Simulation summary

Task: estimate the PBEsol+D3(BJ) result for Sr2MgB2O6 (space group C2/m) (remark: doubtful: it includes the strain energy of another functional's geometry).
Answer: formation energy -2.98 eV/atom

Task: estimate the DFT (LDA) result for orthorhombic ZrMo₃C₂N₂ (space group Pmmm) (remark: doubtful: it includes the strain energy of another functional's geometry).
Answer: formation energy -0.57 eV/atom

Q: What does DFT (PBEsol) give for orthorhombic NiSn₃Pb (space group C222₁)?
A: The formation energy is -0.05 eV/atom.

Q: What does rev-vdW-DF2 give for orthorhombic barium zinc oxide (space group Cmcm) (remark: doubtful: it includes the strain energy of another functional's geometry)?
A: The formation energy is -2.24 eV/atom.

Task: estimate the PET-MAD-S 1.6 (machine-learned potential) result for rhombohedral NaLuPoTe (space group R3m) (superlattice with a 1 + 1 repeat).
Answer: formation energy -1.36 eV/atom

Task: estimate the DFT (r2SCAN) result for monoclinic MgZn₃Se₂STe (space group Pm).
Answer: formation energy -0.94 eV/atom

Q: What does SevenNet-0+D3(BJ) (machine-learned potential) give for hexagonal KZnSb (space group P6₃/mmc)?
A: The formation energy is -0.39 eV/atom.

Q: What does r2SCAN+SOC give for tetragonal Ta₂Pd (space group I4/mmm)?
A: The formation energy is -0.22 eV/atom.

Q: What does DFT (r2SCAN) give for orthorhombic ZrTiSi₄ (space group Amm2)?
A: The formation energy is -0.60 eV/atom.

Q: What does hybrid DFT (HSE06) give for rhombohedral Ti₆NbMoC₄ (space group R3m)?
A: The formation energy is -0.67 eV/atom.

Task: estimate the r2SCAN+D3(BJ) result for trigonal ZrMoS₃Te (space group P3m1).
Answer: formation energy -1.03 eV/atom

Q: What does hybrid DFT (HSE06) give for Sc2NiZnSi2 (space group Pmm2) (remark: doubtful: it includes the strain energy of another functional's geometry)?
A: The formation energy is -0.71 eV/atom.

Task: estimate the DFT (PBEsol) result for orthorhombic CaCu₂C₂ (space group Fddd).
Answer: formation energy 0.62 eV/atom

Q: What does hybrid DFT (HSE06) give for monoclinic TaNbWCu₃ (space group Pm) (remark: doubtful: it includes the strain energy of another functional's geometry)?
A: The formation energy is 0.28 eV/atom.

Task: estimate the r2SCAN-L result for orthorhombic Au₂CuAl (space group Cmmm) (remark: doubtful: it includes the strain energy of another functional's geometry).
Answer: formation energy -0.18 eV/atom

Q: What does r2SCAN+D3(BJ) give for monoclinic Sn₄S₆TeSe (space group Pm)?
A: The formation energy is -0.49 eV/atom.

Task: estimate the DFT (r2SCAN) result for triclinic Na₂InSbI₅Br (space group P1).
Answer: formation energy -1.01 eV/atom

Task: estimate the TM result for Cu3TaSeS2Te (space group Cm).
Answer: formation energy -0.46 eV/atom

Task: estimate the DFT (r2SCAN) result for cubic BaSrGe (space group F4̄3m).
Answer: formation energy -0.61 eV/atom

Task: estimate the DFT (r2SCAN) result for tetragonal BaPdGeSi₂ (space group I4mm).
Answer: formation energy -0.52 eV/atom

Q: What does WC give for rhombohedral Cr₂MoFe (space group R3̄m) (remark: doubtful: it includes the strain energy of another functional's geometry)?
A: The formation energy is 0.16 eV/atom.

Q: What does r2SCAN+D4 give for rhombohedral SbAsP₆ (space group R3)?
A: The formation energy is 0.09 eV/atom.

Q: What does vdW-DF2 give for tetragonal BaNi₂Ga₂ (space group I4/mmm)?
A: The formation energy is -0.34 eV/atom.

Task: estimate the vdW-DF-cx result for hexagonal NiRh₅ (space group P6̄m2).
Answer: formation energy 0.06 eV/atom

Q: What does PET-MAD-S 1.6 (machine-learned potential) give for hexagonal Ru₂Mo₃N₅ (space group P6̄m2)?
A: The formation energy is -0.02 eV/atom.

Task: estimate the hybrid DFT (HSE06) result for trigonal ZrWSe₃Te (space group P3m1) (remark: doubtful: it includes the strain energy of another functional's geometry).
Answer: formation energy -0.75 eV/atom

Q: What does MACE-MPA-0 (machine-learned potential) give for orthorhombic HfNb₃Sn₂ (space group Amm2)?
A: The formation energy is -0.19 eV/atom.

Q: What does DFT (r2SCAN) give for trigonal Mg₆Te₅S (space group P31m)?
A: The formation energy is -1.14 eV/atom.

Task: estimate the hybrid DFT (HSE06) result for monoclinic Na₃Mg₂BiO₆ (space group C2/m).
Answer: formation energy -1.84 eV/atom

Task: estimate the MACE-MPA-0 (machine-learned potential) result for MgLuNO (space group P4/mmm).
Answer: formation energy -2.30 eV/atom

Task: estimate the DFT (LDA) result for tetragonal Sc₂MgSi₂ (space group P4/mbm).
Answer: formation energy -0.74 eV/atom

Q: What does DFT (r2SCAN) give for tetragonal La₃FeSb (space group P4mm)?
A: The formation energy is -0.49 eV/atom.